Simulation summary

TaTeSe4 [Cmc21, #36]
functional: optB86b-vdW
E_f: -0.38 eV per atom

Cu2SiSe3 [Cc, #9]
functional: r2SCAN meta-GGA
E_f: -0.35 eV per atom